Computed values

When an I-for-Se substitution in ordered Zr$_{0.5}$Ti$_{0.5}$S$_{1.5}$Se$_{0.5}$ in P3m1, #156 (substitution level 1/4) is calculated with r²SCAN+D3(BJ), the ΔE$_{sub}$ is 0.05 eV.
We ran RPBE on P substituting for C (site 1 of 2) in graphite (C) in P63/mmc (1 in 36) (remark: doubtful: it includes the strain energy of another functional's geometry) and found that its ΔE$_{sub}$ is 3.20 eV.
When Fe substituting for Re in Re2C in P63/mmc (1 in 16) is calculated with DFT-PBEsol, the ΔE$_{sub}$ is 0.80 eV.
When Ga substituting for Zn (site 2 of 2) in Mg5Zn3O8 in P-1 (1 in 6) is calculated with MACE-MPA-0 (machine-learned potential), the ΔE$_{sub}$ is 0.72 eV.
We ran DFT-PBE on a Zn-for-Al substitution (site 2 of 3) in ReAl$_6$ intermetallic in Cmcm, #63 (substitution level 1/24) and found that its ΔE$_{sub}$ is 0.17 eV.
We ran SevenNet-l3i5 (machine-learned potential) on a Ge-for-P substitution in ordered AlP$_{0.5}$As$_{0.5}$ in P$\bar{4}$m2, #115 (substitution level 1/8) and found that its ΔE$_{sub}$ is 1.60 eV.
We ran DFT-PBEsol on Al substituting for Ge in SnGeO4 in Cmmm (1 in 4) (remark: doubtful) and found that its ΔE$_{sub}$ is -1.54 eV.
We ran PET-MAD-S 1.6+D3(BJ) (machine-learned potential) on a Cd-for-Ga substitution in gallium aluminum phosphide (GaAl$_2$P$_3$) in P3m1, #156 (substitution level 1/4) and found that its ΔE$_{sub}$ is 1.46 eV.